First-principles data

CsSc2CAs (P4mm) was studied in PET-OMAD-S (machine-learned potential), where its atomic volume equals 28.4 Å³/atom. SnGeSeS (Pm) was studied in rVV10, where its electron band mass equals 0.31 m0. Within PBEsol, monoclinic AgCuNiSn (Pm, no. 6) ((4,4) superlattice) is found to have a mean bond length at the Cu site for 12-fold coordination of 2.773 Å and a mean bond length at the Ni site for 12-fold coordination of 2.733 Å. tetragonal ZrNbCN (P4mm, no. 99) ((4,4) superlattice) was studied in r2SCAN, where its density of states within about 0.4 eV of the Fermi energy equals 0.340 states/eV per atom.